Simulation summary

cyclo[CH(SiH₃)CHCHCHCH]* → cyclo[CH(SiH₂)CHCHCHCH]* + H* on the Si-terminated (111) surface of NiSi₂ was studied in rev-vdW-DF2, where its Si–H distance in the transition state, breaking bond equals 1.77 Å, its TS imaginary mode frequency with a frozen slab (absolute value) equals 767 1/cm, its total net Bader charge of the adsorbed species in the TS geometry equals -1.22 e and its zero-point energy contribution to the forward activation barrier equals -0.07 eV.